LiTaO3 [Cmcm] by GGA-PBE → energy relative to the R3c structure 146.7 meV/atom